First-principles data

We ran PBEsol on the Cu1 Ta2 W1(110) surface (space group P4/mmm) (thickness t = 11.5 Å) (remark: doubtful) and found that its DOS near E<sub>F</sub> (about ±0.2 eV) is 0.801 states/eV per atom.